First-principles data

Task: estimate the HSEsol+SOC result for a (100) slab of tetragonal Y<sub>2</sub>ZrP<sub>3</sub> in I4/mmm (3.9 Å thick film).
Answer: E<sub>vac</sub> − E<sub>F</sub> 3.28 eV

Task: estimate the r²SCAN result for a (100) slab of V-phase Sc<sub>2</sub>AlSi<sub>2</sub> (9.8 Å thick film).
Answer: E<sub>vac</sub> − E<sub>F</sub> 3.51 eV

Task: estimate the HSE03 result for a (10-10) slab of hexagonal Hf<sub>3</sub>Cu<sub>4</sub>Si<sub>2</sub> in P-62m (21.6 Å thick film).
Answer: E<sub>vac</sub> − E<sub>F</sub> 3.46 eV

Q: What does LDA give for the (100) surface of HfGaAl in P4/nmm (3.8 Å film)?
A: The E<sub>vac</sub> − E<sub>F</sub> is 4.37 eV.

Q: What does TASK give for a (110) slab of cubic Ba<sub>2</sub>ZnIn in Fm-3m (14.5 Å thick film)?
A: The E<sub>vac</sub> − E<sub>F</sub> is 2.01 eV.

Task: estimate the HSEsol result for a (11-20) slab of trigonal ZnNbF<sub>6</sub> in P312 (7.5 Å thick film).
Answer: E<sub>vac</sub> − E<sub>F</sub> 5.31 eV

Task: estimate the HSE06 result for a (110) slab of orthorhombic Co<sub>2</sub>Ni<sub>2</sub>GeSi<sub>3</sub> in Fmm2 (8.8 Å thick film) (remark: doubtful).
Answer: E<sub>vac</sub> − E<sub>F</sub> 4.71 eV

Q: What does rev-vdW-DF2 give for a (100) slab of tetragonal TiTa<sub>2</sub>NbC<sub>4</sub> in I-4m2 (6.6 Å thick film)?
A: The E<sub>vac</sub> − E<sub>F</sub> is 3.76 eV.